Computed values

| Compound | Space group | Method | Electron effective mass [m_0] |
|---|---|---|---|
| SrAgI$_{2}$Br | No. 5 | r2SCAN | 0.29 |